r²SCAN+SOC predicts that RbLi2F3 in Immm has an average electron effective mass of 0.57 m_e. DFT-LDA gives TiSi4C5 in R3m, #160 an average electron effective mass of 1.03 m_e. r2SCAN meta-GGA gives Cd2HgSnS4 in Pmm2 (remark: doubtful) an average electron effective mass of 0.53 m_e. DFT (PBEsol) predicts that BaBi2S4 in Cmcm, #63 has an average electron effective mass of 0.25 m_e. r2SCAN meta-GGA predicts that TlHIBr in Ima2 has an average electron effective mass of 0.32 m_e. DFT (PBEsol) gives LaZrSbO6 in P312, #149 an average electron effective mass of 0.57 m_e. BEEF-vdW gives In2Ga2AlN5 in R3m, #160 an average electron effective mass of 0.08 m_e. r2SCAN meta-GGA gives RbKTl2Br2Cl2 in P2/m, #10 an average electron effective mass of 0.47 m_e.